Formula; Method; Remark; Result
Al(111) [Fm-3m]/TaRu(110) [P4/mmm], coincidence cell 4; r2SCAN+rVV10; -; "work of separation 4.05 J m⁻²; minimum interfacial distance 2.52 angstrom; ΔΦ (film relative to the substrate) -0.552 eV"
amorphous Al2Mg2O5 on GaN; r2SCAN; a learned potential made the glass; "density of the dielectric 2.83 g cm⁻³; optical dielectric constant of the insulator 2.68"
AlP(110) [F-43m]/Au2O3(110) [Fdd2] interface, coincidence cell 2; r2SCAN+rVV10 with HSE06 band edges; -; "valence band discontinuity ΔE_v (positive if higher in the film) 0.0944 eV; conduction band discontinuity ΔE_c (positive if higher in the film) -0.141 eV"
Ga–InP(001) interface; r2SCAN; -; specific interface energy γ_i 0.342 J m⁻²